Calculated properties

Compound; Symmetry; System; Functional; Remark; Result
Co2PdSi2; P4/mbm; -; DFT (PBEsol); -; "C33 415.1 GPa; C44 80.88 GPa; νH 0.317; longitudinal sound speed in the polycrystalline material 6.646 km/s; aggregate shear-wave velocity VS 3.441 km/s; Debye temperature (elastic) 508.6 K"
β-cristobalite silica; I-42d; uniaxial strain ∥ [110]: -2%; DFT (PBEsol); -; "strain energy per atom 1.248 meV/atom; uniaxial stress (+ tensile, − compressive) -0.942 GPa"
O8SnSr6; Fm-3m; -; r2SCAN meta-GGA; -; electron effective mass 0.40 mₑ
CaSbSr; I4/mmm; -; r²SCAN+rVV10; -; calculated minimum direct band gap 0.368 eV
N2TaTi; P31m; -; vdW-DF-cx; -; density of electronic states g(E) within roughly 0.4 eV on either side of the Fermi level 0.412 states/eV per atom
HfN2Zn; I41/amd; -; LDA (VWN); doubtful: it includes the strain energy of another functional's geometry; total-energy difference E − E_P3m1 71.75 meV/atom
Ga3LaSc2; P4/mmm; (001)-plane biaxial strain: -0.8%; PET-OMAD-S (machine-learned potential); without LO-TO splitting; top zone-centre optical mode 214 1/cm
Ag2CsF6Rh; R-3; -; DFT (PBEsol); -; mean atomic volume 17 Å3/atom